DFT results

cubic UNiPt4 intermetallic [F-43m]; HSE; average DOS within approximately ±0.4 eV of the Fermi level 0.775 states/eV per atom
tetragonal Cs2IrFCl5 [I4mm], (1 0 0) slab, 3.6 Å film; HSE03 (remark: doubtful: this k-mesh is coarse for a metal); electron affinity (EA) 5.20 eV
trigonal KMnSbI6 [P312]; HISS; magnetic moment per atom 0.56 μ_B/atom
tetragonal Ti2FeIr2CuAl2 [P-4m2]; r²SCAN; average DOS within approximately ±0.4 eV of the Fermi level 0.397 states/eV per atom
monoclinic Au4Ag2Cd2Sn intermetallic [C2/m]; PET-OMat-S (machine-learned potential); compression modulus 83 GPa
monoclinic SrZrGe2O7 [C2], N_O (site 3 of 4), 1 in 21; r²SCAN+D3(BJ)-ATM; calculated HOMO-LUMO gap 1.698 eV
orthorhombic bismuth ferrite, (1 0 0) slab, 5.5 Å film; GGA-PBEsol (remark: not the ground state); average DOS within approximately ±0.2 eV of the Fermi level 0.607 states/eV per atom; electron spin polarization in an energy window around E_F -67.34 %
Rb4OBr2 [I4/mmm], (100) surface, 10.8 Å film; r²SCAN; calculated direct band gap 1.097 eV